{"formula": "LiMnF₄", "sg": "P1", "xc": "r2SCAN+U", "density [g/cm³]": 1.99, "energy above competing phases [meV/atom]": 93}
{"formula": "rutile-type vanadium(II) fluoride", "xc": "DFT-r2SCAN", "density [g/cm³]": 3.98, "cohesive energy [eV/atom]": 5.19, "expt.": "density 3.96 g/cm³ (293 K)"}
{"formula": "CuCr₂Se₄", "sg": "C2/m", "xc": "r2SCAN+rVV10", "density [g/cm³]": 6.10, "energy above competing phases [meV/atom]": 69, "cohesive energy [eV/atom]": 3.84, "states at Fermi level [per eV per atom]": 0.38, "expt.": "CuCr2Se4 (spinel, Fd-3m): density 5.818 g/cm³ (ceramic, X-ray density)"}
{"formula": "Li₅AuSb₂", "sg": "R3̄m", "xc": "r2SCAN+rVV10", "density [g/cm³]": 4.89, "energy above competing phases [meV/atom]": 46, "cohesive energy [eV/atom]": 2.79, "states at Fermi level [per eV per atom]": 0.07}
{"formula": "W3CoB", "sg": "Cmcm", "case": "no spin", "xc": "DFT-r2SCAN", "density [g/cm³]": 15.93, "cohesive energy [eV/atom]": 6.84, "states at Fermi level [per eV per atom]": 0.81}
{"formula": "CaSc₂O₄ (calcium scandate)", "sg": "Fd3̄m", "xc": "DFT-PBE", "density [g/cm³]": 3.40, "energy above competing phases [meV/atom]": -8, "cohesive energy [eV/atom]": 6.62, "expt.": "CaSc2O4 (Pnma): density 3.89 g/cm³"}
{"formula": "MnBr (manganese monobromide)", "sg": "P2₁/m", "xc": "r2SCAN+U+rVV10", "density [g/cm³]": 4.43, "energy above competing phases [meV/atom]": 300}
{"formula": "NiH (nickel hydride)", "sg": "Pm3̄m", "xc": "DFT-r2SCAN", "density [g/cm³]": 7.01, "energy above competing phases [meV/atom]": 57, "cohesive energy [eV/atom]": 3.45, "states at Fermi level [per eV per atom]": 0.46}